Simulation summary

formula & space group & theory & mass per unit volume [g cm⁻³] & E_hull (compound itself excluded from the hull) [meV per atom] & cohesive energy [eV/atom] & N(EF) [per eV per atom] \\
\hline
Zr4C3N & #221 & r2SCAN meta-GGA & 6.72 & -21 & 7.58 & 0.19 \\
Ca3Pd & #62 & r2SCAN meta-GGA & 2.99 & 0 & 3.01 & 0.59 \\